DFT results

According to r²SCAN, a Zn atom (bonded to 4 O; 3.31 Å from the defect) at an O vacancy holding one H (charge +1; as H on metal; the missing O was bonded to 1 In and 3 Zn; nearest metals Zn at 1.9 Å, Zn at 1.9 Å, In at 2.4 Å, Zn at 2.8 Å and In at 3.0 Å) in a-InZnO (In:Zn = 1:2) (remark: not checked against measurements; a learned potential made the glass; includes a lasting rearrangement of the glass; without the cell's charged background, about 0.2 eV higher per unit of positive charge; with the core hole its sign may differ) has a Zn 1s binding energy shift in the initial-state approximation, relative to the Zn mean in the pristine film of -0.11 eV and a Zn 1s binding energy shift in the initial-state approximation, relative to the same atom without the defect of -0.16 eV.
At the r²SCAN level, a Zn atom (bonded to 4 O; 3.53 Å from the defect) at an O vacancy (charge 0; the missing O was bonded to 2 Ga and 2 Zn; nearest metals Ga at 1.5 Å, Zn at 1.5 Å, Ga at 1.9 Å, Zn at 2.9 Å and Ga at 3.5 Å) in a-GaZnO (Ga:Zn = 1:2) (remark: not checked against measurements; a learned potential made the glass; with the core hole its sign may differ) shows a Zn 1s binding energy shift in the initial-state approximation, relative to the Zn mean in the pristine film of 0.01 eV and a Zn 1s binding energy shift in the initial-state approximation, relative to the same atom without the defect of -0.06 eV.
According to r²SCAN, a Zn atom (bonded to 4 O; 3.70 Å from the defect) at an O vacancy with one H 2.7 Å away (charge -1; as H on metal; the missing O was bonded to 1 In and 3 Zn; the metals nearest to the vacant site are Zn at 1.6 Å, Zn at 1.8 Å, In at 2.0 Å, Zn at 2.2 Å and Zn at 3.1 Å) in amorphous In-Ga-Zn oxide (In:Ga:Zn = 5:1:6) (remark: not checked against measurements; a learned potential made the glass; it may ionize in a larger cell; metals trap two of the electrons, and in HSE06 such forms are almost never as stable as charge +1; without the cell's charged background, about 0.2 eV higher per unit of positive charge; with the core hole its sign may differ) has a Zn 1s binding energy shift in the initial-state approximation, relative to the Zn mean in the pristine film of 0.01 eV and a Zn 1s binding energy shift in the initial-state approximation, relative to the same atom without the defect of -0.14 eV.
At the r²SCAN level, a Zn atom (bonded to 4 O; 2.35 Å from the defect) at an O vacancy holding one H (charge -1; as H on metal; the missing O was bonded to 1 In and 3 Zn; nearest metals Zn at 1.9 Å, Zn at 2.0 Å, Zn at 2.1 Å, In at 2.6 Å and Zn at 3.1 Å) in a-InZnO (In:Zn = 1:5) (remark: not checked against measurements; a learned potential made the glass; metals trap two of the electrons, and in HSE06 such forms are almost never as stable as charge +1; without the cell's charged background, about 0.2 eV higher per unit of positive charge; with the core hole its sign may differ) shows a Zn 1s binding energy shift in the initial-state approximation, relative to the Zn mean in the pristine film of 0.04 eV and a Zn 1s binding energy shift in the initial-state approximation, relative to the same atom without the defect of 0.00 eV.
According to r²SCAN, a Zn atom (bonded to 5 O; to 4 O without the defect; 2.65 Å from the defect) at interstitial H (charge -1; as a hydroxyl; nearest metals In at 2.3 Å, In at 2.5 Å, Zn at 2.5 Å, Zn at 2.6 Å and Zn at 2.7 Å) in amorphous multicomponent oxide with In, Ga and Zn cations in a mole ratio of 2:1:3 (remark: not checked against measurements; a learned potential made the glass; metals trap two of the electrons, and in HSE06 such forms are almost never as stable as charge +1; without the cell's charged background, about 0.2 eV higher per unit of positive charge; with the core hole its sign may differ) has a Zn 1s binding energy shift in the initial-state approximation, relative to the Zn mean in the pristine film of -0.62 eV and a Zn 1s binding energy shift in the initial-state approximation, relative to the same atom without the defect of -0.16 eV.
At the r²SCAN level, a Zn atom (bonded to 4 O; 3.78 Å from the defect) at an O vacancy (charge +2; the missing O was bonded to 2 In and 1 Ga; nearest metals Ga at 2.3 Å, In at 2.5 Å, In at 2.6 Å, Zn at 2.9 Å and In at 3.1 Å) in amorphous multicomponent oxide with In, Ga and Zn cations in a mole ratio of 3:2:1 (remark: not checked against measurements; a learned potential made the glass; without the cell's charged background, about 0.2 eV higher per unit of positive charge; with the core hole its sign may differ) shows a Zn 1s binding energy shift in the initial-state approximation, relative to the Zn mean in the pristine film of 0.27 eV and a Zn 1s binding energy shift in the initial-state approximation, relative to the same atom without the defect of 0.05 eV.
At the r²SCAN level, a Zn atom (bonded to 4 O; 3.89 Å from the defect) at an O vacancy holding one H (charge -1; as H on metal; the missing O was bonded to 1 Ga and 2 Zn; nearest metals Zn at 1.6 Å, Ga at 1.7 Å, Zn at 2.1 Å, Zn at 3.2 Å and Ga at 3.3 Å) in amorphous multicomponent oxide with In, Ga and Zn cations in a mole ratio of 1:1:2 (remark: not checked against measurements; a learned potential made the glass; it may ionize in a larger cell; metals trap two of the electrons, and in HSE06 such forms are almost never as stable as charge +1; without the cell's charged background, about 0.2 eV higher per unit of positive charge; with the core hole its sign may differ) shows a Zn 1s binding energy shift in the initial-state approximation, relative to the Zn mean in the pristine film of 0.20 eV and a Zn 1s binding energy shift in the initial-state approximation, relative to the same atom without the defect of -0.01 eV.
At the r²SCAN level, a Zn atom (neighbours O at 1.96, 1.99 and 2.04 Å; H at 1.67 Å; nearest metal Zn at 2.83 Å; 1.67 Å from the defect) at an O vacancy holding two H (charge 0; as two H on metals; the missing O was bonded to 4 Zn; nearest metals Zn at 1.7 Å, Zn at 2.0 Å, Zn at 2.5 Å, Zn at 3.1 Å and Zn at 3.4 Å) in a-InZnO (In:Zn = 1:3) (remark: not checked against measurements; a learned potential made the glass; includes a lasting rearrangement of the glass; with the core hole its sign may differ) shows a Zn 1s binding energy shift in the initial-state approximation, relative to the Zn mean in the pristine film of 0.82 eV and a Zn 1s binding energy shift in the initial-state approximation, relative to the same atom without the defect of 0.72 eV.